Calculated properties

* wurtzite aluminum nitride (space group P6$_3$mc, no. 186), beryllium at the aluminum position complexed with germanium at the aluminum position, charge -1, spin 1/2, about Cs symmetry, nucleus: Al with 4 N at 1.89 to 1.91 Å, 2.94 Å from the atom with the most spin, mean of 2 alike, the lower in isotropic coupling's size of 2 such: HSE06 hybrid DFT (remark: this charge is never the stable one) ²⁷Al quadrupolar coupling constant -2.60 MHz, asymmetry parameter η 0.62, net unpaired spin inside the atomic Voronoi polyhedron 0.001 electrons, PAW-sphere s spin population of the atom -0.001 electrons, net p-electron spin within the atom's projector augmented-wave sphere -0.001 electrons
* reaction Ni(CH2CHCH2)(Cp)* → Ni(cyclo[CCHCHCHCH])(CH2CHCH2)* + H* on Ni/Si-terminated NiSi(111) precovered with 1.7 CH2CHCH2 per nm², simulation cell of 1.16 nm² in the surface plane: r2SCAN+rVV10//rev-vdW-DF2 (remark: the same calculation in rev-vdW-DF2 missed its lab check on clean surfaces' barriers; the barrier may be far too high, as the path may not begin at the reactant's lowest pose) E$_{TS}$ − E$_{IS}$, with the adsorbed reactant as initial state 0.91 eV, E$_{TS}$ − E(gas-phase reactant) -1.12 eV
* amorphous indium gallium zinc oxide with an atomic ratio of In:Ga:Zn = 3:2:1, Ga atom (bonded to 4 O; 2.37 Å from the defect) at interstitial H (charge -1; as H on metal; nearest metals In at 1.8 Å, Ga at 2.4 Å, Ga at 2.9 Å, In at 2.9 Å and Zn at 3.0 Å): HSE06 on r2SCAN geometries (remark: such values missed their lab check; a learned potential made the glass; usually not the lowest form at this charge) gallium-71 quadrupolar coupling C_Q -30.6 MHz
* HZO (HfZrO$_4$) (space group Pc, no. 7), tungsten at the hafnium position complexed with hydrogen at an interstitial site, polar orthorhombic phase, Hf and Zr in alternate (001) planes, charge +1, C1 symmetry, local vibrational mode: the 2nd highest of 3, a bend or wag of H across its bond to O: r2SCAN meta-GGA ¹⁶O → ¹⁸O isotope shift of the harmonic frequency for an O atom 0.97 Å from the defect H atom -1.7 cm-1